Simulation summary

1. reaction Ru(Cp)* + H* → Ru* + CpH* on Al/Ru-terminated RuAl(110): harmonic transition-state theory on RPBE//rev-vdW-DF2 (remark: only an estimate, as no saddle converged) common logarithm of the rate constant of the forward reaction in s⁻¹ per site, at 200 °C and unit coverages -18.4, common logarithm of the rate constant of the forward reaction in s⁻¹ per site, at 300 °C and unit coverages -13.1, common logarithm of the rate constant of the forward reaction in s⁻¹ per site, at 400 °C and unit coverages -9.4, log10 k_b (s⁻¹ per site, unit coverages) at 300 °C 2.3
2. MoSi2(10-11) surface reaction CH2CHCHCH2* → CH2CHCHCH* + H* (hexagonal crystal structure, Si-terminated slab): harmonic transition-state theory on r2SCAN+rVV10//rev-vdW-DF2 (remark: the same calculation in rev-vdW-DF2 missed its lab check on barriers) log10(k_f/s⁻¹) at 200 °C 8.1, log10(k_f/s⁻¹) at 300 °C 8.8, log10(k_f/s⁻¹) at 400 °C 9.3, log10 k_b (s⁻¹ per site, unit coverages) at 300 °C 6.0, common logarithm of the reaction probability per molecule striking the surface from the gas at 300 °C 0.0